formula & method & result \\
\hline
silver indium sulfide (110)/InGaP$_{2}$(112) [zincblende (110)] interface, coincidence cell 2 & r²SCAN+rVV10 & work of separation 1.44 J/m²; shortest distance across 2.32 Å; interface dipole 0.30 eV \\
Ta$_{2}$Se$_{3}$(10$\bar{1}$)/tetragonal molybdenum dioxide (100) interface & r²SCAN+rVV10 & work of separation 0.44 J/m²; shortest distance across 2.24 Å; contact potential -1.44 eV \\